Calculated properties

Crystal; System; Theory; Remark; Result
free-standing (101) slab of polar orthorhombic (Pca21) ZrO2 with 8 cation layers; polar axis c, with 4 H2O taken up on each face per 37 Å² cell; one-shot HSE06 on r2SCAN+rVV10 orbitals and geometries; "not checked against measurements; includes the effect of the field from its faces' net charge; it may have no barrier to the lower form; only metastable"; "surface excess energy per unit area relative to the parent crystal and gaseous H2O at 0 K, averaged over both sides -0.229 J m-2; energy with respect to the bulk monoclinic (P21/c) phase and isolated H2O at 0 K -3.9 meV per cation"
free-standing (111) slab of polar orthorhombic (Pca21) Hf0.5Zr0.5O2 with 5 cation layers; polar axis c, Hf and Zr in alternate planes, bare; r2SCAN+rVV10; "not checked against measurements; includes the effect of the field from its faces' net charge"; "surface excess energy per unit area relative to the parent crystal, averaged over both sides 1.662 J m-2; ΔE vs. bulk monoclinic (P21/c) 509.6 meV per cation"
free-standing (111) slab of polar orthorhombic (Pca21) HfO2 with 5 cation layers; polar axis c, with 1 × (3 O replaced by 2 N) on each face per 45 Å² cell; one-shot HSE06 on r2SCAN+rVV10 orbitals and geometries; "not checked against measurements; includes the effect of the field from its faces' net charge"; "excess energy normalised to surface area, averaged over both sides, taking the crystal and free NH3 and H2O at 0 K as zero 3.084 J m-2; relative energy ΔE with the bulk m-phase (P21/c) and isolated NH3 and H2O at 0 K as reference states 936.4 meV per cation; ΔE_rxn for the bare film reacting with NH3 to release H2O, per 3 O exchanged for 2 N (negative = exothermic) 4.841 eV"